Simulation summary

formula, symmetry, system, experiment, theory, remark, result
Zr3Ag3Zn2, No. 25, -, -, GGA-PBEsol, -, DOS within ~0.2 eV of EF 0.561 states/eV per atom
ReSeO6, No. 191, -, -, DFT-LDA, doubtful, DOS within ~0.4 eV of EF 0.200 states/eV per atom
titanium disulfide (TiS2), -, two-dimensional crystal, -, GGA-PBEsol, -, mean nearest-neighbour (NN) spacing 2.402 Å; thickness between the outermost atoms 2.850 Å; lattice parameter a 3.350 Å; average nearest-neighbor distance at the 3-coordinate S site 2.402 Å
Gd3ZnAlS7, No. 173, -, -, PBE+U, -, lattice parameter a 9.821 Å; lattice constant c 6.249 Å
Zr2NSe, No. 123, at the lattice parameters of Zr2NS, -, optB88-vdW, -, DOS within ~0.2 eV of EF 0.533 states/eV per atom; average Fermi velocity 7.774 10⁵ m/s
CoPd3GeSi3, Pm, -, -, LAK, -, average volume per atom 14.8 Å^3/atom
AlWCo4, No. 216, -, -, GGA-PBEsol, -, formation energy per atom -0.10 eV atom⁻¹
NbZrTi2Si4, Pmmm, +0.8% uniaxial strain along [001], -, GGA-PBE, -, DOS within ~0.2 eV of EF 0.527 states/eV per atom
CSi3, No. 166, -, -, GGA-PBEsol, -, DOS within ~0.2 eV of EF 0.413 states/eV per atom; average Fermi velocity 6.851 10⁵ m/s
Ni3Ag3Sn2, No. 115, "(110) biaxial strain, ε = -3%", -, r²SCAN, -, DOS within ~0.2 eV of EF 0.509 states/eV per atom
CuGaSiO4, No. 9, "(001)-plane biaxial strain: +3%, cell clamped out of plane", -, HSE06+D4, -, calculated smallest valence-to-conduction band gap at the same k-point 2.104 eV
Sm2Fe15In2, No. 166, -, -, GGA-PBE, -, average volume per atom 14.5 Å^3/atom
rhombohedral tungsten disulfide, -, -, optical gap = 2.07 eV (3R), GW (G0W0@PBEsol), -, calculated energy gap 1.29 eV
NbMoS4, No. 187, "(0001)-plane biaxial strain: +4.5%, cell clamped out of plane", -, r2SCAN+SOC, -, DOS within ~0.2 eV of EF 0.483 states/eV per atom
Hf4ZrO10, C2/m, at 10 GPa, -, GGA-PBEsol, -, average volume per atom 10.2 Å^3/atom
yttrium orthoaluminate (YAlO3), No. 155, uniaxially strained by -1% along [0001], -, GGA-PBEsol, -, ⟨ε⊥⟩ 0.258 %
PdAgCuBi, No. 156, -, -, GGA-PBEsol, -, DOS within ~0.2 eV of EF 0.394 states/eV per atom; unscreened plasma energy averaged over polarisation directions 6.456 eV; intraband plasma energy for polarisation parallel to the basal plane 6.286 eV; Drude ħω_p (c-axis component) 6.782 eV; ρ × λ (directional average) 10.94 10⁻¹⁶ Ω m²; ab-plane ρ × λ 11.13 10⁻¹⁶ Ω m²
Ag, R-3m, at 8 GPa, -, optB88-vdW, -, DOS within ~0.2 eV of EF 0.272 states/eV per atom; average Fermi velocity 13.32 10⁵ m/s
BaCr2SnO6, No. 123, -, -, PET-OMat-S (machine-learned potential), without LO-TO splitting, highest phonon wavenumber at q = 0 (without LO–TO splitting) 587 cm^-1
Ti2CS2, No. 139, under an applied pressure of 6 GPa, -, PBE+D3(BJ), -, lattice parameter a 4.026 Å; lattice constant c 9.195 Å; density 3.829 g/cm³; mean nearest-neighbour (NN) spacing 2.209 Å
MgCuCl4, -, sheet, -, HSE, -, highest spin moment of any atom 0.667 Bohr magnetons
zinc metastannate (ZnSnO3), No. 13, "(001)-plane biaxial strain: -3%, cell clamped out of plane", ZnSnO3 (phase not stated): band gap = 3.5 eV (1e+20 carriers per cm³), GGA-PBE, -, calculated energy gap 0.00 eV
germanium (Ge), No. 139, -, "Ge (diamond, Fd-3m): highest zone-centre phonon = 300.6 cm⁻¹ (Raman)", GGA-PBEsol, without LO-TO splitting, highest phonon wavenumber at q = 0 (without LO–TO splitting) 294 cm^-1
YSc2F9, No. 65, -, -, HSE03, -, calculated energy gap 8.59 eV